Computed values

We ran HSE06 hybrid DFT on a (001) slab of Au6Ag5Ge in No. 71 (12.2 Å thick layer) and found that its calculated bandgap energy is 0.00 eV.

When Ti2SiF2 in No. 164 is calculated with HSE06+D3(BJ), the calculated bandgap energy is 0.00 eV.

When a (100) slab of TlInSe (≈11-Å-thick layer with the outermost Tl substituted by Ag, indices in the ordered crystal's lattice basis) is calculated with DFT (PBEsol), the calculated bandgap energy is 0.24 eV.

We ran HISS on a (110) slab of LaPt (roughly 13 angstroms thick) and found that its calculated bandgap energy is 0.00 eV.

When a (100) slab of ordered In0.8Ga0.2As0.4Sb0.6 in No. 44 (8.9 Å thick layer) is calculated with HSE06 hybrid DFT, the calculated bandgap energy is 1.23 eV.

When a (100) slab of BeZn4S5 in No. 119 (3.7 Å thick layer) is calculated with sX-LDA, the calculated bandgap energy is 3.77 eV.

We ran HSE03 on Ba2AuCu in No. 38 and found that its calculated bandgap energy is 0.00 eV.

We ran HSE06 hybrid DFT on Zr2Fe3Si in No. 194 and found that its calculated bandgap energy is 0.00 eV.

When a (101) slab of Y5AgIn4 in No. 123 (10.5 Å thick layer) is calculated with BLYP, the calculated bandgap energy is 0.00 eV.

When a (11-20) slab of Ti2PtNiAl2 in No. 187 (4.3 Å thick layer) is calculated with HISS, the calculated bandgap energy is 0.00 eV.

When a (001) slab of LiPF6 (lithium hexafluorophosphate) in No. 225 (14.6 Å thick layer) is calculated with r2SCAN+D4, the calculated bandgap energy is 8.80 eV.

We ran HSE06 hybrid DFT on a (001) slab of LaIrGe2 in No. 63 (8.7 Å thick layer) and found that its calculated bandgap energy is 0.00 eV.

When Sc3Pt2In in No. 123 is calculated with HSE06 hybrid DFT, the calculated bandgap energy is 0.00 eV.

We ran SG4 on TiCoAl in P63/mmc and found that its calculated bandgap energy is 0.00 eV.

We ran DFT (PBEsol) on a (001) slab of Ta6Cr5Mn in No. 71 (6.5 Å thick layer) and found that its calculated bandgap energy is 0.00 eV.

When a (10-11) slab of Pt2Sn5 (around 8 angstroms thick, outermost tin swapped out for gallium) is calculated with r2SCAN meta-GGA, the calculated bandgap energy is 0.00 eV.

We ran DFT (PBEsol) on ReW2Ni12 in No. 87 and found that its calculated bandgap energy is 0.00 eV.

When a (0001) slab of Mg4PdZn2 (slab thickness of about 7 Å, surface indexed in the ordered cell) is calculated with r2SCAN meta-GGA, the calculated bandgap energy is 0.00 eV.

When a (10-10) slab of GdLa2O3 in No. 164 (9.2 Å thick layer) is calculated with HSEsol, the calculated bandgap energy is 0.00 eV.

When ScZrP2 in No. 123 is calculated with HSE12s, the calculated bandgap energy is 0.00 eV.

We ran DFT (PBEsol) on orthorhombic perovskite MgTiO3 in Pnma and found that its calculated bandgap energy is 2.47 eV. In the lab, MgTiO3 (R-3) shows a band gap of 3.7 eV (298 K).

When Ta2CrWN2 in No. 99 is calculated with HISS, the calculated bandgap energy is 0.00 eV.

When ordered K0.5Na0.5TaO3 in No. 123 is calculated with DFT (PBEsol), the calculated bandgap energy is 2.24 eV.

We ran r2SCAN+SOC on La4SbTe2Se in P2/m and found that its calculated bandgap energy is 0.00 eV.